| crystal | case | method | pair binding energy for (Al_Hf–Sn_Hf)[0] from Al_Hf[0] + Sn_Hf[0] (isolated defects minus complex) [eV] | pair binding energy for (Al_Hf–Sn_Hf)[−1] from Al_Hf[−1] + Sn_Hf[0] (isolated defects minus complex) [eV] | pair binding energy for (Al_Hf–Sn_Hf)[−3] from Al_Hf[−1] + Sn_Hf[−2] (isolated defects minus complex) [eV] |
|---|---|---|---|---|---|
| monoclinic hafnium oxide | (Al_Hf + Sn_Hf) complex | hybrid DFT (HSE06) | 0.07 | 0.09 | 0.23 |